Ru2B3 (space group P6_3/mmc), bromine on the boron site (Br_B) (6-fold site), 1 in 24 by DFT (LDA) => density of states within about 0.4 eV of the Fermi energy 0.379 states/eV per atom
W4TaSi10 (space group I4/mmm), germanium on the silicon site (Ge_Si) (site 5 of 5), 10% Ge by r2SCAN+SOC => density of states within about 0.4 eV of the Fermi energy 0.164 states/eV per atom
Pt6ZnSb (space group P4/mmm), Pd substituting for Pt (next to 8 Pt, 2 Sb and 2 Zn), 1 in 24 by vdW-DF2 => density of states within about 0.4 eV of the Fermi energy 0.631 states/eV per atom
ZnAgCr4Te5Se3 (space group Cm) by DFT-HSE06 => density of states within about 0.4 eV of the Fermi energy 0.223 states/eV per atom, spin polarization around the Fermi energy 18.74 %, maximum site-projected spin moment 3.282 μ_B
AlAg (space group Fmm2), lead on the silver site (Pb_Ag) (site 2 of 4), 1 in 12 by DFT-PBEsol (remark: doubtful: it relaxed to a cell whose proportions differ from the given one's by over 8%) => density of states within about 0.4 eV of the Fermi energy 0.371 states/eV per atom
Zr2Hf2CN3 (space group R-3m), neutral hafnium vacancy (V_Hf), 32-atom cell by DFT (LDA) => density of states within about 0.4 eV of the Fermi energy 0.235 states/eV per atom
Ti2O3 (dititanium trioxide) (space group Immm), nitrogen on the oxygen site (N_O) (site 1 of 2), 1 in 27 by DFT-r2SCAN => density of states within about 0.4 eV of the Fermi energy 0.501 states/eV per atom
Os3UB2 (space group P6/mmm) by DFT (LDA) => density of states within about 0.4 eV of the Fermi energy 0.898 states/eV per atom, maximum site-projected spin moment 0.000 μ_B
AlAg5Au2 (space group Pbam), neutral aluminum-on-silver antisite defect (Al_Ag) (site 1 of 3), 32-atom cell by DFT-PBEsol => density of states within about 0.4 eV of the Fermi energy 0.284 states/eV per atom
Ru2MnTa3 (space group P4/mmm) by DFT-PBEsol => density of states within about 0.4 eV of the Fermi energy 0.800 states/eV per atom
Hf3Si (space group Pm-3n) by rSCAN => density of states within about 0.4 eV of the Fermi energy 1.017 states/eV per atom
Mg3Zr2Ga3 (space group Pmmm) by HSE12 => density of states within about 0.4 eV of the Fermi energy 0.267 states/eV per atom
SrMgPdAg (space group R3m), Cu substituting for Pd, 1 in 8 by r2SCAN+rVV10 => density of states within about 0.4 eV of the Fermi energy 0.379 states/eV per atom
In3GaZn8La3 (space group P1), close pair by r2SCAN+SOC => density of states within about 0.4 eV of the Fermi energy 0.388 states/eV per atom
Bi2Ag5MgSe8 (space group I-4m2), far pair by DFT-r2SCAN => density of states within about 0.4 eV of the Fermi energy 0.502 states/eV per atom, pair interaction energy (negative = attractive) -0.023 eV
Al10Cu2MoFeLa2 (space group C2) by WC => density of states within about 0.4 eV of the Fermi energy 0.532 states/eV per atom, spin polarization around the Fermi energy -11.23 %
AlTa3C2 MAX phase, magnesium on the aluminum site (Mg_Al), 25% Mg by HISS => density of states within about 0.4 eV of the Fermi energy 0.217 states/eV per atom
Al5Ni2Nb (space group C2/m) by DFT-PBEsol => density of states within about 0.4 eV of the Fermi energy 0.328 states/eV per atom
SnCu5As (space group P4/mmm) by DFT (LDA) => density of states within about 0.4 eV of the Fermi energy 0.274 states/eV per atom
NbWS3Se (space group Pm), neutral W vacancy, 36-atom cell by r2SCAN+D3(BJ) => density of states within about 0.4 eV of the Fermi energy 0.477 states/eV per atom
A15 PtMo3 (space group Pm-3n), nickel on the platinum site (Ni_Pt), 1 in 8 by DFT-PBEsol => density of states within about 0.4 eV of the Fermi energy 0.990 states/eV per atom
MnFeCo3Ni3 (space group Pmmm), V substituting for Mn, 1 in 4 by DFT-PBEsol (remark: doubtful) => density of states within about 0.4 eV of the Fermi energy 1.147 states/eV per atom, spin polarization around the Fermi energy -7.39 %, net spin magnetisation per cell 37.63 μ_B, maximum site-projected spin moment 2.741 μ_B
C14 NbCo2 (space group P63/mmc), Fe substituting for Co (site 1 of 2), 1 in 24 by DFT-r2SCAN => density of states within about 0.4 eV of the Fermi energy 1.141 states/eV per atom, spin polarization around the Fermi energy -19.71 %, net spin magnetisation per cell 46.7 μ_B, maximum site-projected spin moment 2.813 μ_B
TiHfAsP (space group P-6m2), silicon on the arsenic site (Si_As) (next to 6 Hf), 25% Si by LAK => density of states within about 0.4 eV of the Fermi energy 0.409 states/eV per atom